Calculated properties

crystal & space group & method & result \\
\hline
tetragonal Y-Ru-In compound Y$_{2}$Ru$_{2}$In & P4/mbm, #127 & DFT (r2SCAN) & number of 5p electrons per indium atom in filled states 2.2; E$_{F}$-referenced center of mass of the occupied In 5p partial DOS -2.51 eV \\
Sc4C2Sb & Cmcm & DFT (r2SCAN) & plasma frequency ω$_{p}$ 2.04 eV; RMS Fermi velocity 2.88 ×10⁵ m/s; ρλ 42.8 ×10⁻¹⁶ Ω m²; plasma frequency along the direction where it is lowest 0.84 eV; maximum plasma frequency 3.31 eV; resistivity × MFP along the best axis 18.5 ×10⁻¹⁶ Ω m² \\
triclinic C$_{15}$H$_{12}$O$_{7}$ & P$\bar{1}$, #2 & r2SCAN+rVV10 & average electron effective mass 3.50 m_0 \\
orthorhombic yttrium chromium selenide Y$_{3}$CrSe$_{6}$ & Pnnm, #58 & DFT (r2SCAN) & m$_{e}$*[001] 0.30 m_0; effective electron mass in the a direction 0.59 m_0; electron effective mass along [010] 0.60 m_0 \\
rhombohedral yttrium platinum selenide Y$_{2}$PtSe & R3m, #160 & r2SCAN+rVV10 & cell volume per atom 24.6 A^3/atom \\
trigonal indium chromium uranium oxide InCrUO$_{6}$ & P$\bar{3}$1c, #163 & r2SCAN+U & calculated smallest direct gap 1.44 eV; calculated band gap in the presence of spin-orbit coupling 1.28 eV \\
CuAg7Zn4 & P-1 & DFT (r2SCAN) & formation energy per atom -0.01 eV atom⁻¹ \\
tetragonal Cu-Ag compound CuAg$_{2}$ & I4/mmm, #139 & DFT (r2SCAN) & absorption cross section per unit volume of a small sphere in water from 400 to 700 nm 38 μm²/μm³; absorption cross section per unit volume of a small sphere in water from 700 to 1350 nm 0.76 μm²/μm³ \\
orthorhombic Ca$_{2}$SiO$_{5}$H$_{2}$ & Pbca, #61 & hybrid DFT (HSE06) & calculated smallest direct gap 6.50 eV; calculated band gap in the presence of spin-orbit coupling 6.50 eV \\
hexagonal Y-Hf-Cu-Ga compound YHfCu$_{2}$Ga$_{2}$ & P$\bar{6}$m2, #187 & DFT (r2SCAN) & g(E$_{F}$) 0.42 per eV per atom \\
monoclinic PbCPH$_{6}$Cl$_{3}$ & Pm, #6 & r2SCAN+rVV10 shifted to the HSE06 gap & n (λ = 589 nm, E at 40° to a) 1.99; index of refraction for b-polarized light (589 nm) 2.04; principal index of refraction at λ = 589 nm with vibration direction 33° from c 2.06 \\
monoclinic lanthanum tin oxide La$_{5}$Sn$_{2}$O$_{12}$ & C2/m, #12 & DFT (r2SCAN) & elastic constant C$_{11}$ 210 GPa; elastic constant C$_{12}$ 100 GPa; elastic constant C$_{13}$ 96.2 GPa; elastic constant C$_{22}$ 228 GPa; elastic constant C$_{23}$ 86.4 GPa; elastic constant C$_{33}$ 194 GPa \\
orthorhombic Zr-Rh-Pt compound Zr$_{4}$RhPt & Cmmm, #65 & DFT (r2SCAN) & average Bader volume of Zr 16.7 Å³; average Bader volume of Rh 23.1 Å³; average Bader volume of Pt 25.3 Å³ \\
tetragonal Sr-Zr-Rh compound SrZrRh$_{2}$ & P4/mmm, #123 & DFT (r2SCAN) & absorption cross section per unit volume of a small sphere in water from 400 to 700 nm 19 μm²/μm³; absorption cross section per unit volume of a small sphere in water from 700 to 1350 nm 6.8 μm²/μm³ \\
trigonal bismuth chromium osmium oxide BiCrOsO$_{6}$ & P$\bar{3}$1c, #163 & hybrid DFT (HSE06) & size of the largest magnetic moment inside any chromium atomic sphere 2.38 Bohr magnetons; size of the largest magnetic moment inside any osmium atomic sphere 0.94 Bohr magnetons; size of the largest magnetic moment inside any oxygen atomic sphere 0.11 Bohr magnetons \\
trigonal sodium rhenium oxide Na$_{3}$ReO$_{5}$ & P3$_{1}$21, #152 & DFT (r2SCAN) & valence-band separation E$_{v1}$ − E$_{v2}$ 0.00 eV \\
orthorhombic barium thiosilicate & Pnma, #62 & r2SCAN+rVV10 & K$_{0}$ 42 GPa \\
tetragonal V-Ni-In compound VNi$_{5}$In & P4/mmm, #123 & DFT (r2SCAN) & hyperbolic bandwidth 0.00 eV; mean imaginary part of the interband dielectric function from 800 to 2500 nm 64 \\
RaCrF6 & C2/m & hybrid DFT (HSE06) & calculated band gap 3.12 eV \\
tetragonal La-Mg-Rh-Ga compound La$_{2}$MgRh$_{3}$Ga$_{4}$ & P$\bar{4}$m2, #115 & DFT (r2SCAN) & magnitude of e²qQ/h at the Mg site 0.972 MHz; highest pure quadrupole resonance frequency of magnesium 0.292 MHz \\
triclinic ReK$_{2}$BrCl$_{6}$ & P1, #1 & r2SCAN+rVV10 & m$_{h}$* at 13° from [10$\bar{1}$] 32 m_0; hole effective mass at 27° from the a axis 44 m_0 \\
BaAg2Zn4 & I4/mmm & DFT (r2SCAN) & average Bader volume of Ba 24.2 Å³; average Bader volume of Ag 20.6 Å³; average Bader volume of Zn 17.5 Å³ \\
KCu(CO3)F & Pmc21 & DFT (r2SCAN) & effective electron mass in the a direction 2.6 m_0; electron effective mass along [010] 13 m_0; m$_{e}$*[001] 25 m_0 \\
Sc2MnPd5 & Pbam & DFT (r2SCAN) & number of 3d electrons per scandium atom in filled states 1.7; E$_{F}$-referenced center of mass of the occupied Sc 3d partial DOS -3.10 eV; number of 3d electrons per manganese atom in filled states 5.4; E$_{F}$-referenced center of mass of the occupied Mn 3d partial DOS -3.55 eV; number of 4d electrons per palladium atom in filled states 9.3; E$_{F}$-referenced center of mass of the occupied Pd 4d partial DOS -3.57 eV \\